Computed values

With DFT (PBEsol), we obtain for FeCoNi intermetallic (I4mm, no. 107) an elastic constant C12 of 117.2 GPa, an elastic constant C13 of 164.1 GPa, an elastic constant C33 of 298.6 GPa, an elastic constant C44 of 122.8 GPa, a largest spin moment on one atom of 2.538 μB and a Poisson's ratio (Hill average) of 0.330. In experiments on FeCoNi (Fm-3m), the Poisson's ratio is 0.35 (polycrystal). Calculations on Ti₃Rh intermetallic (Fm3̄m, no. 225) with DFT (PBEsol) (remark: not the ground state) yield an elastic constant C12 of 120.7 GPa, an elastic constant C44 of 54.85 GPa, a largest spin moment on one atom of 0.294 μB, a Poisson's ratio (Hill average) of 0.345, a longitudinal speed of sound in a polycrystal of 5.766 km/s and a transverse speed of sound in a polycrystal of 2.804 km/s. Calculations on GdNiO3 (R-3c) with DFT (PBEsol) yield an elastic constant C12 of 181.9 GPa, an elastic constant C13 of 141.8 GPa, an elastic constant C33 of 285.4 GPa, an elastic constant C44 of 74.47 GPa, a Poisson's ratio (Hill average) of 0.344 and a longitudinal speed of sound in a polycrystal of 5.915 km/s. With DFT (PBEsol), we obtain for Mn2CoGa (P4mm) (remark: doubtful) an elastic constant C12 of 151.9 GPa, an elastic constant C13 of 143.8 GPa, an elastic constant C33 of 282.9 GPa, an elastic constant C44 of 137.7 GPa, a largest spin moment on one atom of 2.288 μB and a Poisson's ratio (Hill average) of 0.273. With r2SCAN meta-GGA, we obtain for ScCo₂Pb intermetallic (Fm3̄m, no. 225) an elastic constant C12 of 69.25 GPa, an elastic constant C44 of 79.11 GPa, a largest spin moment on one atom of 1.112 μB, a Poisson's ratio (Hill average) of 0.235, a longitudinal speed of sound in a polycrystal of 4.434 km/s and a transverse speed of sound in a polycrystal of 2.609 km/s. With DFT (PBEsol), we obtain for FeRhAl₂ intermetallic (P4/mmm, no. 123) an elastic constant C12 of 145.1 GPa, an elastic constant C13 of 133.3 GPa, an elastic constant C33 of 347.6 GPa, an elastic constant C44 of 134.8 GPa, a largest spin moment on one atom of 0.413 μB and a Poisson's ratio (Hill average) of 0.255. With DFT-LDA, we obtain for ReFe₂In intermetallic (Fm3̄m, no. 225) an elastic constant C12 of 251.0 GPa, an elastic constant C44 of 82.92 GPa, a largest spin moment on one atom of 0.927 μB, a Poisson's ratio (Hill average) of 0.433, a longitudinal speed of sound in a polycrystal of 4.813 km/s and a transverse speed of sound in a polycrystal of 1.656 km/s. With DFT (PBEsol), we obtain for MnRuCoAl intermetallic (F4̄3m, no. 216) an elastic constant C12 of 199.6 GPa, an elastic constant C44 of 156.6 GPa, a largest spin moment on one atom of 2.530 μB, a Poisson's ratio (Hill average) of 0.324, a longitudinal speed of sound in a polycrystal of 6.442 km/s and a transverse speed of sound in a polycrystal of 3.288 km/s. With DFT (PBEsol), we obtain for Zr2FeRh (P4/mmm) an elastic constant C12 of 129.4 GPa, an elastic constant C13 of 135.8 GPa, an elastic constant C33 of 245.4 GPa, an elastic constant C44 of 41.59 GPa, a largest spin moment on one atom of 1.068 μB and a Poisson's ratio (Hill average) of 0.371. Calculations on ScPtCoIn intermetallic (F4̄3m, no. 216) with DFT (PBEsol) yield an elastic constant C12 of 126.6 GPa, an elastic constant C44 of 87.37 GPa, a largest spin moment on one atom of 1.095 μB, a Poisson's ratio (Hill average) of 0.323, a longitudinal speed of sound in a polycrystal of 4.625 km/s and a transverse speed of sound in a polycrystal of 2.367 km/s. Calculations on FePd₂Cu intermetallic (P4/mmm, no. 123) with optPBE-vdW yield an elastic constant C12 of 98.12 GPa, an elastic constant C13 of 137.9 GPa, an elastic constant C33 of 185.4 GPa, an elastic constant C44 of 87.15 GPa, a largest spin moment on one atom of 3.010 μB and a Poisson's ratio (Hill average) of 0.344. Calculations on PtCo₃ intermetallic (Pm3̄m, no. 221) with WC yield an elastic constant C12 of 205.2 GPa, an elastic constant C44 of 173.6 GPa, a largest spin moment on one atom of 1.720 μB, a Poisson's ratio (Hill average) of 0.296, a longitudinal speed of sound in a polycrystal of 5.559 km/s and a transverse speed of sound in a polycrystal of 2.993 km/s. With DFT-LDA, we obtain for MnIrCoGe (manganese iridium cobalt germanide) (F4̄3m, no. 216) an elastic constant C12 of 224.9 GPa, an elastic constant C44 of 108.8 GPa, a largest spin moment on one atom of 3.179 μB, a Poisson's ratio (Hill average) of 0.365, a longitudinal speed of sound in a polycrystal of 5.307 km/s and a transverse speed of sound in a polycrystal of 2.447 km/s. Calculations on Sr₂EuAl intermetallic (P4mm, no. 99) with DFT (PBEsol) yield an elastic constant C12 of 10.03 GPa, an elastic constant C13 of 12.98 GPa, an elastic constant C33 of 24.50 GPa, an elastic constant C44 of 16.33 GPa, a largest spin moment on one atom of 6.903 μB and a Poisson's ratio (Hill average) of 0.204. With DFT (PBEsol), we obtain for ScRhFeCd (F-43m) an elastic constant C12 of 125.0 GPa, an elastic constant C44 of 70.85 GPa, a largest spin moment on one atom of 2.046 μB and a Poisson's ratio (Hill average) of 0.389. Calculations on Eu2CuZn (R3m) with r2SCAN+D3(BJ) yield an elastic constant C12 of 35.54 GPa, an elastic constant C13 of 16.04 GPa, an elastic constant C33 of 28.22 GPa, an elastic constant C44 of 9.70 GPa, a largest spin moment on one atom of 7.032 μB and a Poisson's ratio (Hill average) of 0.409. With DFT-LDA, we obtain for MnPb₂ intermetallic (I4/mcm, no. 140) (remark: not the ground state) an elastic constant C12 of 32.08 GPa, an elastic constant C13 of 33.93 GPa, an elastic constant C33 of 85.49 GPa, an elastic constant C44 of 25.92 GPa, a highest zone-centre vibration of the computed cell of 182.8 cm⁻¹ and a Poisson's ratio (Hill average) of 0.270. Calculations on Co₂AlSi (cobalt aluminum silicide) (Fm3̄m, no. 225) with DFT-LDA yield an elastic constant C12 of 192.0 GPa, an elastic constant C44 of 140.7 GPa, a largest spin moment on one atom of 0.458 μB, a Poisson's ratio (Hill average) of 0.309, a longitudinal speed of sound in a polycrystal of 7.373 km/s and a transverse speed of sound in a polycrystal of 3.874 km/s. With GAM, we obtain for Ni₂AuAg intermetallic (Fm3̄m, no. 225) an elastic constant C12 of 101.7 GPa, an elastic constant C44 of 98.38 GPa, a largest spin moment on one atom of 0.331 μB and a Poisson's ratio (Hill average) of 0.332. With r2SCAN meta-GGA, we obtain for NiCo₂Pd intermetallic (P4mm, no. 99) an elastic constant C12 of 103.0 GPa, an elastic constant C13 of 170.1 GPa, an elastic constant C33 of 267.6 GPa, an elastic constant C44 of 126.7 GPa, a largest spin moment on one atom of 2.042 μB and a Poisson's ratio (Hill average) of 0.308. Calculations on VAu₃ intermetallic (Pm3̄m, no. 221) with optB88-vdW yield an elastic constant C12 of 130.0 GPa, an elastic constant C44 of 35.05 GPa, a largest spin moment on one atom of 2.549 μB, a Poisson's ratio (Hill average) of 0.427, a longitudinal speed of sound in a polycrystal of 3.281 km/s and a transverse speed of sound in a polycrystal of 1.170 km/s. With rVV10, we obtain for CrFeSe2 (P-4m2) (remark: not the ground state) an elastic constant C12 of 63.45 GPa, an elastic constant C13 of 18.11 GPa, an elastic constant C33 of 44.21 GPa, an elastic constant C44 of 13.00 GPa, a largest spin moment on one atom of 1.733 μB and a Poisson's ratio (Hill average) of 0.268. With DFT (PBEsol), we obtain for MnIrCu₂ intermetallic (I4/mmm, no. 139) an elastic constant C12 of 185.9 GPa, an elastic constant C13 of 168.0 GPa, an elastic constant C33 of 261.8 GPa, an elastic constant C44 of 107.4 GPa, a largest spin moment on one atom of 3.340 μB and a Poisson's ratio (Hill average) of 0.344. Calculations on Mn2FeIn (P4/mmm) with r2SCAN meta-GGA (remark: doubtful: it relaxed to a cell whose proportions differ from the given one's by over 8%) yield an elastic constant C12 of 57.15 GPa, an elastic constant C13 of 62.00 GPa, an elastic constant C33 of 110.6 GPa, an elastic constant C44 of 80.24 GPa, a largest spin moment on one atom of 3.862 μB and a Poisson's ratio (Hill average) of 0.227. With DFT (PBEsol), we obtain for FeIr₂Rh intermetallic (I4̄m2, no. 119) an elastic constant C12 of 209.5 GPa, an elastic constant C13 of 198.9 GPa, an elastic constant C33 of 489.9 GPa, an elastic constant C44 of 221.2 GPa, a largest spin moment on one atom of 2.518 μB and a Poisson's ratio (Hill average) of 0.249. With BEEF-vdW, we obtain for KGaSn (P63/mmc) an elastic constant C12 of 19.34 GPa, an elastic constant C13 of 4.46 GPa, an elastic constant C33 of 27.18 GPa, an elastic constant C44 of 7.90 GPa, a Poisson's ratio (Hill average) of 0.225 and a longitudinal speed of sound in a polycrystal of 3.357 km/s. With DFT (PBEsol), we obtain for PdNi₂Ga intermetallic (P4/mmm, no. 123) an elastic constant C12 of 174.2 GPa, an elastic constant C13 of 166.6 GPa, an elastic constant C33 of 254.1 GPa, an elastic constant C44 of 111.9 GPa, a largest spin moment on one atom of 0.344 μB and a Poisson's ratio (Hill average) of 0.330. Calculations on Mn₂InGe (manganese indium germanide) (P4/mmm, no. 123) with DFT (PBEsol) yield an elastic constant C12 of 91.41 GPa, an elastic constant C13 of 86.00 GPa, an elastic constant C33 of 188.7 GPa, an elastic constant C44 of 58.72 GPa, a largest spin moment on one atom of 1.949 μB and a Poisson's ratio (Hill average) of 0.291. Calculations on Mn₂InAl intermetallic (P4/mmm, no. 123) with DFT (PBEsol) yield an elastic constant C12 of 59.09 GPa, an elastic constant C13 of 95.24 GPa, an elastic constant C33 of 166.1 GPa, an elastic constant C44 of 92.49 GPa, a largest spin moment on one atom of 2.465 μB and a Poisson's ratio (Hill average) of 0.258. With DFT (PBEsol), we obtain for MnCoNiZn intermetallic (F4̄3m, no. 216) an elastic constant C12 of 173.7 GPa, an elastic constant C44 of 149.5 GPa, a largest spin moment on one atom of 2.817 μB, a Poisson's ratio (Hill average) of 0.314, a longitudinal speed of sound in a polycrystal of 5.914 km/s and a transverse speed of sound in a polycrystal of 3.078 km/s. With DFT (PBEsol), we obtain for CoPt₂Cu intermetallic (P4/mmm, no. 123) an elastic constant C12 of 125.7 GPa, an elastic constant C13 of 191.3 GPa, an elastic constant C33 of 299.2 GPa, an elastic constant C44 of 123.9 GPa, a largest spin moment on one atom of 1.976 μB and a Poisson's ratio (Hill average) of 0.314. With DFT (PBEsol), we obtain for LaFe₂Si (lanthanum iron silicide) (R3̄m, no. 166) an elastic constant C12 of 100.5 GPa, an elastic constant C13 of 49.72 GPa, an elastic constant C33 of 155.4 GPa, an elastic constant C44 of 22.42 GPa, a largest spin moment on one atom of 1.373 μB and a Poisson's ratio (Hill average) of 0.318.